| compound | case | functional | remark | result |
|---|---|---|---|---|
| surface-hydroxylated m-ZrO2(-111) (4.5 OH_br/nm²) | C atom (in C6H18HfN3; bonded to 3 H and N; one of 6 alike) of the adsorbed product of the step O-H* + Hf(NMe2)4 → O-Hf(NMe2)3* + HNMe2, 0.75 nm⁻² coverage | r²SCAN ΔSCF on r²SCAN+rVV10 geometries | not checked against measurements; the product may have lower forms | core-level C 1s binding-energy shift relative to C bonded to 3 H and N in gaseous Hf(NMe2)4, a mean over 8 such atoms -0.84 eV; initial-state effect on the C 1s CLBE shift, referenced to C bonded to 3 H and N in Hf(NMe2)4 vapor, mean over 8 such atoms 0.33 eV; final-state part of the C 1s binding-energy shift vs. the mean of 8 C atoms bonded to 3 H and N in gas-phase Hf(NMe2)4 -1.17 eV |
| bare Mo(110) | C atom (bonded to 2 C and Co, and to Mo of the surface) of intact adsorbed dicobalt hexacarbonyl tert-butylacetylene, coverage 0.65 per nm² | PBEsol ΔSCF on r²SCAN+rVV10 geometries | not checked against measurements; partly dissociated, with a bond stretched by over 18% | core-level C 1s binding-energy shift (relative to C bonded to 2 C and 2 Co in gaseous CCTBA, after adding the adsorbate-free surface's work function) -2.17 eV |
| 4H-SiC | titanium–phosphorus defect pair (Ti_Si–P_C), 4H polytype, charge +1, on the C site with 4 Si at 1.89 Å and the Si site with 4 C at 1.88 to 1.89 Å, atom: C with 3 Si at 1.85 to 1.88 Å and 1 Ti at 1.98 Å, 2.0 Å from the defect | PBEsol ΔSCF on r²SCAN geometries | such values missed their lab check | C 1s XPS chemical shift vs. the equivalent site in the defect-free crystal -0.14 eV; ΔE_B(C 1s) relative to the perfect-crystal C site average -0.16 eV |
| α-cristobalite SiO2(101) with 4.9 single silanols per nm² | C atom (in C6H14NSi; bonded to 2 H and 2 C; one of 2 alike) of the adsorbed product of the step O-H* + SiMe3(NC4H8) → O-SiMe2(NC4H8)* + CH4, coverage 0.61 per nm² | HSE06 ΔSCF on r²SCAN+rVV10 geometries | not checked against measurements; the product may have lower forms | core-level C 1s binding-energy shift (relative to C bonded to 2 H and 2 C in gaseous SiMe3(NC4H8)) 0.03 eV |
| amorphous HfO2 with 6.7 OH per nm² | C atom (bonded to 3 H and F) of intact adsorbed CH3F, coverage 0.84 per nm² | HSE06 ΔSCF on r²SCAN+rVV10 geometries | not checked against measurements; one small patch, and a learned potential made the glass; less sure, as electrons probably drifted into a level that the hole pulls down | C 1s core-level shift with respect to gaseous CH3F (its C bound to 3 H and F) -1.06 eV |
| surface-hydroxylated (0001) α-Al2O3 (areal density of bridging OH = 15.3 nm⁻²) | C atom (in a molecule with no bond to the surface; bonded to 3 H and C; one of 8 alike) of intact adsorbed Hf(NEt2)4, 0.73 nm⁻² coverage | r²SCAN ΔSCF on r²SCAN+rVV10 geometries | not checked against measurements | core-level C 1s binding-energy shift (relative to C bonded to 3 H and C in gaseous Hf(NEt2)4) -0.78 eV; initial-state part of the C 1s shift (relative to C bonded to 3 H and C in gaseous Hf(NEt2)4) 0.03 eV; final-state (screening) part of the C 1s shift (relative to C bonded to 3 H and C in gaseous Hf(NEt2)4) -0.81 eV |
| bare, unpassivated (110) GaAs | C atom (bonded to H and 2 C; C-C 1.38 to 1.43 Å) of intact adsorbed Pt(MeCp)Me3, 0.74 nm⁻² coverage | PBEsol ΔSCF on r²SCAN+rVV10 geometries | not checked against measurements; partly dissociated, with a bond stretched by over 18% | core-level C 1s binding-energy shift (relative to C bonded to H, 2 C and Pt in gaseous Pt(MeCp)Me3, 1.41, 1.43 and 2.33 Å from its heavy neighbours) -1.32 eV |
| bare W(110) | C atom (in C4H9S; bonded to 2 H and 2 C; one of 2 alike) of reacted BuSH (split into C4H9S (on W) and H (on W)), coverage 0.88 per nm² | PBEsol ΔSCF on r²SCAN+rVV10 geometries | not checked against measurements; other products may be lower | core-level C 1s binding-energy shift (relative to C bonded to 2 H and 2 C in gaseous BuSH, the higher in binding energy of 2 such, after adding the adsorbate-free surface's work function) -1.04 eV |
| clean c-TaN(100) with a distorted structure | C atom (bonded to H and 2 C; one of 2 alike) of intact adsorbed pyrrole, 0.65 nm⁻² coverage | PBEsol ΔSCF on r²SCAN+rVV10 geometries | not checked against measurements; the thin slab distorts; the surface is metastable, as it has a lower form; the slab is probably too thin, so it may be 0.4 eV off | core-level C 1s binding-energy shift (relative to C bonded to H and 2 C in gaseous pyrrole, after adding the adsorbate-free surface's work function) -1.83 eV |
| InGaZnO4 (amorphous, 6.9 surface OH per nm²) | C atom (bonded to 3 H and N; C-N 1.46 Å; one of 2 alike) of intact adsorbed Hf(NEtMe)4, 0.43 nm⁻² coverage | HSE06 ΔSCF on r²SCAN+rVV10 geometries | not checked against measurements; one small patch, and a learned potential made the glass; the surface is metastable, as it has a lower form; at best metastable, as a reacted form is lower | C 1s core-level shift (CLS) vs. C bonded to 3 H and N in gas-phase TEMAH, averaged over 4 such atoms -0.92 eV |
| F-terminated Si(100)-(2×1) (one F per dimer atom) | C atom (in C4H10Al; bonded to 2 H, C and Al; one of 2 alike) of reacted AlEt3 (split into C4H10AlF (with F from the slab, on F) and C2H5 (on Si)), 0.85 nm⁻² coverage | HSE06 ΔSCF on r²SCAN+rVV10 geometries | not checked against measurements; other products may be lower | carbon 1s core-electron binding energy shift (ΔCEBE) from C bonded to 2 H, C and Al in an isolated Al(C₂H₅)₃ molecule -0.39 eV |
| bare MgO(100) | C atom (bonded to O and Mo, and to O of the surface) of intact adsorbed Mo(CO)6, coverage 0.71 per nm² | HSE06 ΔSCF on r²SCAN+rVV10 geometries | not checked against measurements; a bond of the surface opens; less sure, as electrons probably drifted into a level that the hole pulls down | core-level C 1s binding-energy shift relative to C bonded to O and Mo in gaseous hexacarbonylmolybdenum -2.06 eV |
| pristine β-Si3N4(0001) | C atom (in C6H14NSi; bonded to 2 H and C, and to Si of the surface; C-C 1.54 Å, C-surface Si 1.89 Å) of reacted SiH3(NiPr2) (split into C6H14NSi (on N and Si), H (on Si) and 2 × H (on N)), 0.67 nm⁻² coverage | HSE06 ΔSCF on r²SCAN+rVV10 geometries | not checked against measurements; the surface is metastable, as it has a lower form; other products may be lower | C 1s binding energy shift relative to C bonded to 3 H and C in gas-phase SiH3(NiPr2) -0.98 eV |
| SiO2-covered 4H-SiC(1-100) | C atom (bonded to 1 C at 1.34 Å and 3 Si at 1.96 to 1.99 Å; bonded to the added C; 0.2 Å into the 4H-SiC from the interface) at interstitial C (charge +1; spin moment 1 μB; 1.1 Å into the amorphous SiO2 from the interface) in a stack | r²SCAN ΔSCF on HSE06 geometries | atoms' shifts narrowly missed their lab check; one small model of the interface; the mean of any spin-split line; includes a wider rearrangement of the stack; atoms move off their sites | C 1s core-level shift relative to the mean binding energy inside defect-free 4H-SiC 2.88 eV |
| Ru(0001), with a quarter layer of O in hcp hollows (2×2) | C atom (bonded to 3 H and C, and to Ru of the surface) of intact adsorbed Mo(NtBu)2(NMe2)2, coverage 0.57 per nm² | r²SCAN ΔSCF on r²SCAN+rVV10 geometries | not checked against measurements | core-level C 1s binding-energy shift (relative to C bonded to 3 H and C in gaseous Mo(NtBu)2(NMe2)2, after adding the adsorbate-free surface's work function) -0.42 eV; initial-state part of the C 1s shift (relative to C bonded to 3 H and C in gaseous Mo(NtBu)2(NMe2)2, after adding the adsorbate-free surface's work function) 1.94 eV; final-state (screening) part of the C 1s shift (relative to C bonded to 3 H and C in gaseous Mo(NtBu)2(NMe2)2, after adding the adsorbate-free surface's work function) -2.36 eV |
| pristine CoSi2(111) terminated by a complete Si–Co–Si triple layer | C atom (bonded to 3 C and O) of intact adsorbed tBuOH, 0.91 nm⁻² coverage | r²SCAN ΔSCF on r²SCAN+rVV10 geometries | not checked against measurements | core-level C 1s binding-energy shift (relative to C bonded to O and 3 C in gaseous tBuOH, after adding the adsorbate-free surface's work function) 0.06 eV; initial-state part of the C 1s shift (relative to C bonded to O and 3 C in gaseous tBuOH, after adding the adsorbate-free surface's work function) 2.30 eV; final-state (screening) part of the C 1s shift (relative to C bonded to O and 3 C in gaseous tBuOH, after adding the adsorbate-free surface's work function) -2.24 eV |
| adsorbate-free Ta(110) | C atom (in C2H6Ga; bonded to 3 H and Ga, and to Ta of the surface) of the adsorbed product of the step GaMe3 → GaMe2* + Me*, 0.81 nm⁻² coverage | RPBE ΔSCF on r²SCAN+rVV10 geometries | not checked against measurements; the product may have lower forms | ΔBE(C 1s) vs. C bonded to 3 H and Ga in GaMe3(g) (adsorbate-free surface work function added) -1.22 eV |
| bare Cu(111) | C atom (bonded to H and 2 C; one of 2 alike) of intact adsorbed ScCp3, coverage 1.14 per nm² | PBEsol ΔSCF on r²SCAN+rVV10 geometries | not checked against measurements; partly dissociated, with a bond stretched by over 18% | core-level C 1s binding-energy shift (relative to C bonded to H, 2 C and Sc in gaseous ScCp3, after adding the adsorbate-free surface's work function) -0.56 eV |
| pristine (101) facet of anatase TiO2 | C atom (bonded to 3 H and In; one of 3 alike) of intact adsorbed InMe3, 0.86 nm⁻² coverage | r²SCAN ΔSCF on r²SCAN+rVV10 geometries | not checked against measurements | C 1s XPS chemical shift vs. gas-phase In(CH3)3 (C bonded to 3 H and In) -1.03 eV; initial-state component of the C 1s core-level shift (CLS) with respect to C bonded to 3 H and In in the free InMe3 molecule 0.31 eV; final-state contribution to the C 1s core-level shift vs. C bonded to 3 H and In in gas-phase InMe3 -1.34 eV |
| adsorbate-free Ir(111) | C atom (in C8H24N4Ta; bonded to 3 H and N; one of 8 alike) of the adsorbed product of the step Ta(NMe2)5 → Ta(NMe2)4* + NMe2*, 0.98 nm⁻² coverage | RPBE ΔSCF on r²SCAN+rVV10 geometries | not checked against measurements; the product may have lower forms | C 1s XPS chemical shift vs. C bonded to 3 H and N in gas-phase Ta[N(CH3)2]5 (adsorbate-free surface work function added) -0.33 eV |
| adsorbate-free wurtzite-type ZnO(10-10) | C atom (in C2H5S; bonded to 3 H and C) of reacted EtSH (split into C2H5S (on Zn) and H (on O)), 0.75 nm⁻² coverage | HSE06 ΔSCF on r²SCAN+rVV10 geometries | not checked against measurements; other products may be lower | C 1s binding energy shift relative to C bonded to 3 H and C in gas-phase ethanethiol -1.05 eV |
| bare Rh(111) | C atom (in C4H9S; bonded to 2 H and 2 C; one of 2 alike) of reacted BuSH (split into C4H9S (on Rh) and H (on Rh)), coverage 1.01 per nm² | RPBE ΔSCF on r²SCAN+rVV10 geometries | not checked against measurements; other products may be lower | core-level C 1s binding-energy shift (relative to C bonded to 2 H and 2 C in gaseous BuSH, the lower in binding energy of 2 such, after adding the adsorbate-free surface's work function) -1.24 eV |
| dimerized (100) face of Si0.5Ge0.5, each dimer carrying OH on its silicon atom and H on its germanium atom, with the OH groups zigzagging from side to side along the row | C atom (in C2H6Al; bonded to 3 H and Al; one of 2 alike) of the adsorbed product of the step O-H* + AlMe3 → O-AlMe2* + CH4, 0.82 nm⁻² coverage | HSE06 ΔSCF on r²SCAN+rVV10 geometries | not checked against measurements; one random arrangement of the alloy; the product may have lower forms | C 1s core-level shift (CLS) referenced to C coordinated by 3 H and Al in the free AlMe3 molecule -0.83 eV |
| GaN(0001) surface with 3/4 of the topmost Ga atoms terminated by OH and the remaining 1/4 by H2O | C atom (in C2H5Zn; bonded to 2 H, C and Zn) of the adsorbed product of the step O-H* + ZnEt2 → O-ZnEt* + C2H6, 0.95 nm⁻² coverage | r²SCAN ΔSCF on r²SCAN+rVV10 geometries | not checked against measurements; the slab has an unscreened polarization field; the surface is metastable, as it has a lower form; the product may have lower forms | C 1s chemical shift relative to C bonded to 2 H, C and Zn in gas-phase Zn(C2H5)2 -1.47 eV; initial-state component of the C 1s BE shift referenced to C with 2 H, C and Zn neighbors in gaseous Zn(C2H5)2 -0.49 eV; final-state (screening) part of the C 1s shift (relative to C bonded to 2 H, C and Zn in gaseous ZnEt2) -0.98 eV |
| bare AlN(10-10) | C atom (in C2H6N; bonded to 3 H and N; C-N 1.47 Å) of the adsorbed product of the step Hf(NMe2)4 → Hf(NMe2)3* + NMe2*, coverage 1.08 per nm² | r²SCAN ΔSCF on r²SCAN+rVV10 geometries | not checked against measurements; the product may have lower forms | core-level C 1s binding-energy shift relative to C bonded to 3 H and N in gaseous Hf(NMe2)4, a mean over 8 such atoms -0.95 eV; initial-state effect on the C 1s CLBE shift, referenced to C bonded to 3 H and N in Hf(NMe2)4 vapor, mean over 8 such atoms 0.27 eV; final-state part of the C 1s binding-energy shift vs. the mean of 8 C atoms bonded to 3 H and N in gas-phase Hf(NMe2)4 -1.22 eV |
| bare bixbyite In2O3(111) | C atom (bonded to O and 2 C, and to O of the surface) of intact adsorbed hexafluoroacetylacetone (enol), coverage 0.56 per nm² | PBEsol ΔSCF on r²SCAN+rVV10 geometries | not checked against measurements | C 1s binding energy shift relative to C bonded to O and 2 C in gas-phase Hhfac (heavy-atom neighbors at 1.23, 1.43 and 1.54 Å) -0.86 eV |
| bare, unpassivated (100) TiN | C atom (in CH3; bonded to 3 H, and to Ti of the surface) of the adsorbed product of the step AlMe2Cl → AlMeCl* + Me*, 0.86 nm⁻² coverage | r²SCAN ΔSCF on r²SCAN+rVV10 geometries | not checked against measurements; the program warned about the relaxation's electronic state; the product may have lower forms | ΔBE(C 1s) vs. C bonded to 3 H and Al in AlMe2Cl(g) (adsorbate-free surface work function added) -4.27 eV; initial-state part of the C 1s shift (relative to C bonded to 3 H and Al in gaseous AlMe2Cl, after adding the adsorbate-free surface's work function) -1.72 eV; final-state (screening) part of the C 1s shift (relative to C bonded to 3 H and Al in gaseous AlMe2Cl, after adding the adsorbate-free surface's work function) -2.55 eV |
| gaseous 1,3-butadiene | C atom (bonded to 2 H and C; one of 2 alike), isolated molecule | all-electron r²SCAN ΔSCF on r²SCAN+rVV10 geometries | - | C 1s BE shift from C with 4 bonded H neighbors in CH4 vapor -0.76 eV |
| cubic diamond (C) | beryllium–arsenic defect pair (Be_C–As_C), charge -1, atom: C with 3 C at 1.50 to 1.52 Å and 1 Be at 1.61 Å, 1.6 Å from the defect | r²SCAN ΔSCF | such values missed their lab check; one k-point can split like atoms by about 0.3 eV | ΔBE(C 1s) vs. defect-free bulk -3.14 eV; C 1s BE shift due to initial-state effects, relative to the perfect lattice -3.17 eV; final-state contribution to the C 1s core-level shift relative to the perfect crystal 0.03 eV |
| Pt(111) surface with a 1/4 ML (2×2) oxygen overlayer in fcc hollow sites | C atom (in C5H4N; bonded to H and 2 C; 3.7 Å above the adsorbate-free surface's top heavy atom) of reacted pyridine (split into C5H4N (on O and Pt) and H (on Pt)), 0.94 nm⁻² coverage | RPBE ΔSCF on r²SCAN+rVV10 geometries | not checked against measurements; other products may be lower | core-level C 1s binding-energy shift (relative to C bonded to H and 2 C in gaseous pyridine, 1.39 and 1.39 Å from its heavy neighbours, after adding the adsorbate-free surface's work function) -1.06 eV |
| adsorbate-free Co(0001) | C atom (in C2H5Zn; bonded to 2 H, C and Zn) of the adsorbed product of the step ZnEt2 → ZnEt* + Et*, 1.19 nm⁻² coverage | RPBE ΔSCF on r²SCAN+rVV10 geometries | not checked against measurements; the product may have lower forms; the hole is probably overscreened in this small cell | core-level C 1s binding-energy shift (relative to C bonded to 2 H, C and Zn in gaseous ZnEt2, after adding the adsorbate-free surface's work function) -1.28 eV |
| bare Al(111) | C atom (bonded to 3 H and N; one of 6 alike) of intact adsorbed ZrCp(NMe2)3, coverage 0.91 per nm² | RPBE ΔSCF on r²SCAN+rVV10 geometries | not checked against measurements; partly dissociated, with a bond stretched by over 18%; the hole is probably overscreened in this small cell | C 1s binding energy plus the adsorbate-free surface's work function, minus the 1s binding energy of C bonded to 3 H and N in gas-phase ZrCp(NMe2)3 -1.05 eV |